First-principles data

| Crystal | Space group | Method | Remark | Heat of formation [eV/atom] |
|---|---|---|---|---|
| CsBiSeS | Cm | WC | doubtful: it includes the strain energy of another functional's geometry | -0.79 |
| tantalum diphosphide | P6/mmm | RPA@r2SCAN | doubtful: it includes the strain energy of another functional's geometry | 0.29 |
| Cs2PbZn2Te4 | C2/m | MACE-MPA-0+D3(BJ) (machine-learned potential) | - | -0.66 |
| Au3NbSeTe3 | R3m | PET-OMAD-S (machine-learned potential) | - | -0.20 |
| Ca5P8 | C2/m | DFT (LDA) | - | -0.98 |
| ordered AlAs0.4P0.6 | R3m | DFT-r2SCAN | - | -0.69 |
| Nb3W3Mo3MnFe2 | Imm2 | DFT-PBEsol | - | 0.01 |
| LaYCd2 | Fm-3m | DFT-HSE06 | doubtful: it includes the strain energy of another functional's geometry | -0.39 |
| BaCoPtP2 | I-4m2 | SevenNet-l3i5 (machine-learned potential) | - | -0.81 |
| LaCuZnAl2 | I-4m2 | BLYP | - | -0.46 |
| LaPtGe2Al | I4mm | SevenNet-l3i5 (machine-learned potential) | - | -0.83 |
| Tl2PtIBr5 | I4mm | SevenNet-0 (machine-learned potential) | - | -0.68 |
| BaLaCuS2Se | Cmcm | r2SCAN+D4 | - | -1.98 |
| Hf2AlC | R-3m | DFT-HSE06 | - | -0.76 |
| Hf3NbC4 | Pm-3m | MS-PBEl | - | -0.90 |
| Ba2SnPb3O6 | P1 | MACE-MPA-0 (machine-learned potential) | - | -1.81 |
| ordered AlP0.75As0.25 | P3m1 | PBEsol+D3(BJ) | - | -0.47 |
| ordered Al1.5In0.5SiS | C2 | PET-MAD-S 1.6 (machine-learned potential) | - | -0.39 |
| ordered W2.5Mo0.5Al | P-4m2 | DFT-HSE06 | - | -0.09 |
| SmLa2O4Br | P4/mmm | DFT-PBEsol | - | -3.18 |
| La3Y3Zn3Mg2Al | Imm2 | TM | doubtful: it includes the strain energy of another functional's geometry | -0.22 |
| Li4IClBr2 | I-4 | SevenNet-l3i5 (machine-learned potential) | - | -1.60 |
| K2GaCl5 | I4mm | DFT-PBEsol | - | -1.59 |
| Ga3AlNAs3 | Amm2 | DFT-PBEsol | - | -0.18 |
| SrH4O2BrCl | Cm | DFT-PBEsol | - | -1.54 |
| ordered In0.125Ga0.625Al0.25Sb | R3m | PET-OMAD-S (machine-learned potential) | - | -0.11 |
| InScCu2O2Te2 | P4mm | MS2 | doubtful: it includes the strain energy of another functional's geometry | -1.22 |
| AlNiP | P4/nmm | OFR2 | - | -0.43 |
| La4YBiO6 | C2/m | DFT-PBEsol | - | -2.69 |
| MgLaMn2Al | I-4m2 | DFT-PBEsol | - | 0.17 |
| Zr4GaGeC2 | P-6m2 | MS-B86bl | - | -0.86 |
| Tl4AgBr3I2 | C2/m | PET-MAD-S 1.6 (machine-learned potential) | - | -0.87 |